Calculated properties

The reaction OctPO3H2 → C8H18O3P* + H* (by O-H scission, with the H going to the surface's N; OctPO3H2 = octylphosphonic acid) on bare TiN(100) (1.78 nm² cell, gas at 10 Pa) was studied in transition-state theory on optB88-vdW//r²SCAN+rVV10 (remark: r2SCAN+rVV10 missed its lab check on sticking probabilities; crowded by its periodic images; no saddle was found; the adsorbed molecule has all but reacted), where its log10 of the forward rate per site in s⁻¹, ignoring the reverse reaction (250 °C) equals 4.2. Within transition-state theory on rev-vdW-DF2//r²SCAN+rVV10, the reaction MoOF4 → MoOF3* + F* at a full inhibitor layer of aniline (bound by aniline → C6H6N* + ½ H2; 2.6 per nm²), less one molecule per cell, on clean molybdenum (110) surface (A = 1.54 nm², P = 10 Pa) (remark: not checked against measurements; from a constrained structure, not a true saddle; with estimated vibrations) is found to have a log10 of the forward rate per site in s⁻¹, ignoring the reverse reaction (400 °C) of 4.2.